ZrCoGeH [No. 129] / PBEsol with the coupling to phonons / γ 5.30 mJ/(mol K²)
SrIn2Ga2 [No. 139] / PBEsol with the coupling to phonons / γ 3.75 mJ/(mol K²)